Formula & Case & Theory & Remark & Result \\
\hline
Cl-covered α-cristobalite SiO$_2$(101) (4.9 Cl atoms/nm²) & recoil ejection of O from the surface, O bonded to 2 Si atoms of the slab and 1.87 Å lower than the highest atom, initial velocity along the outward normal, 1.63 nm² supercell, T = 0 K & DFT (r2SCAN) & not checked against measurements & vertical dissociation energy for removing a neutral oxygen atom at fixed geometry 9.39 eV \\
initially clean asymmetric-dimer Si(100)-p(2×2) with Cl added to a coverage of 3.4 × 10¹⁴ atoms/cm² & recoil ejection of SiCl from the surface, T = 0 K, supercell area 1.18 nm², outward normal recoil of the whole SiCl species, with its Si atom 1.94 Å deeper than the topmost atom and 3 Si–Si bonds to the surface & PBEsol on r²SCAN geometries & the same calculation in r2SCAN missed its lab check on differences between elements' cohesive energies & neutral SiCl removal energy at frozen geometry 5.92 eV \\
H-terminated Si$_{0.5}$Ge$_{0.5}$(100)-(2×1) (one H per dimer atom) after addition of 2.4 HF per nm² & recoil ejection of SiF3 from the surface, outward momentum normal to the surface imparted to the entire SiF$_3$ moiety, attached via 1 Si–Ge bond with its Si lying 1.01 Å beneath the topmost atom, 1.22 nm² simulation cell, 0 K & PBEsol on r²SCAN geometries & not checked against measurements & neutral SiF$_3$ removal energy at frozen geometry 3.00 eV \\
rearranged form of amorphous Si3N4 with F and NH & recoil ejection of SiF from the surface, kick along the outward normal to the group SiF as a whole, which has 3 Si-N bonds to the surface and whose Si lies 1.49 Å below the highest atom, 1.16 nm² cell at 0 K & RPBE on r²SCAN geometries & not checked against measurements; a learned potential made the glass & neutral SiF removal energy at frozen geometry 11.02 eV \\